Calculated properties

We ran SevenNet-l3i5 (machine-learned potential) on delta-MoN (P63mc) (-1.2% equibiaxial strain in (0001)) and found that its ΔE vs. the undeformed cell is 4.090 meV/atom and its mean in-plane normal stress in the tension-positive convention is -5.548 GPa.